With PBEsol at r²SCAN's lattice, we obtain for nitrogen incorporated on the oxygen sublattice adjacent to aluminum incorporated on the yttrium sublattice in cubic Y2O3 (Ia-3, #206) (defect charge +3, C1 point symmetry) a ⟨d(N–O)⟩ over 2 O neighbors of the defect N of 1.482 angstrom and a ⟨d(Al–O)⟩ over 3 O neighbors of the defect Al of 1.787 angstrom.

With ωB97M(2) with measured sublimation enthalpies and rev-vdW-DF2's formation energy of the solid, we obtain for the reaction 3 NiCp(NO)(g) + AlCl3(g) → Ni3Al(s) + 6 C2H2(g) + 3 CO(g) + 3/2 N2(g) + 3 HCl(g) (remark: the same calculation in ωB97M-V missed its lab check) a reaction enthalpy at 298 K of 9.35 eV.

With r²SCAN+rVV10, we obtain for the reaction GeCl3* + H* → GeCl2* + HCl(g) (elimination from an adsorbed fragment; the group's Cl leaves with the other site's H) at neighbouring atoms of two dimers in one row (Ge-GeCl3 and Ge-H) on otherwise H-covered Si(001)-2×1 (2.36 nm² cell) a zero-point energy correction to the activation energy of -0.11 eV.

Calculations on selenium incorporated on the oxygen sublattice in m-ZrO2 (O site, CN = 3 (Zr), d_avg = 2.09 Å, M = 0 μB (q = +4), 1 μB (q = +3), metastable at q = +4) with HISS (remark: it has rearranged away from the named sites; one charge is never the lowest (negative U)) yield a configuration coordinate displacement ΔQ for the +4/+3 transition of 4.65 amu^½ Å and a maximum atomic displacement between charge states +4 and +3 of 0.47 angstrom.